Within r2SCAN+rVV10, Al$_{0.4}$Si$_{0.4}$Ca$_{0.2}$O$_{1.01}$N$_{0.39}$ glass (remark: a learned potential made the glass) is found to have a high-frequency relative permittivity (ε$_{∞}$) of 3.03 and a total static dielectric constant of 9.10.
Within r2SCAN+rVV10, amorphous Si87Al13 oxynitride with 6% N (remark: a learned potential made the glass) is found to have a high-frequency relative permittivity (ε$_{∞}$) of 2.34 and a total static dielectric constant of 4.51.
Within r2SCAN+rVV10, (Ta$_{2}$O$_{5}$)$_{0.25}$(SiO$_{2}$)$_{0.487}$(HfO$_{2}$)$_{0.262}$ glass (remark: a learned potential made the glass) is found to have a high-frequency relative permittivity (ε$_{∞}$) of 3.28 and a total static dielectric constant of 10.4.
Within r2SCAN+rVV10, In$_{2}$O$_{3}$–Ga$_{2}$O$_{3}$–ZnO glass (38.7 mol% In$_{2}$O$_{3}$, 22.6 mol% Ga$_{2}$O$_{3}$, 38.7 mol% ZnO) (remark: a learned potential made the glass) is found to have a high-frequency relative permittivity (ε$_{∞}$) of 4.20 and a total static dielectric constant of 15.6.
(B$_{2}$O$_{3}$)$_{0.527}$(CaO)$_{0.321}$(SiO$_{2}$)$_{0.153}$ glass was studied in r2SCAN+rVV10 (remark: a learned potential made the glass), where its high-frequency relative permittivity (ε$_{∞}$) equals 2.45 and its total static dielectric constant equals 5.78.
(In$_{2}$O$_{3}$)$_{0.307}$(ZnO)$_{0.392}$(ZrO$_{2}$)$_{0.301}$ glass was studied in r2SCAN+rVV10 (remark: a learned potential made the glass), where its high-frequency relative permittivity (ε$_{∞}$) equals 4.39 and its total static dielectric constant equals 18.7.
Ge$_{34}$Te$_{42}$Se$_{24}$ glass (at.%) was studied in r2SCAN+rVV10 (remark: a learned potential made the glass), where its high-frequency relative permittivity (ε$_{∞}$) equals 11.9 and its total static dielectric constant equals 20.1.
Within r2SCAN+rVV10, (ZrO$_{2}$)$_{0.56}$(BaO)$_{0.44}$ glass (remark: a learned potential made the glass) is found to have a high-frequency relative permittivity (ε$_{∞}$) of 3.86 and a total static dielectric constant of 18.0.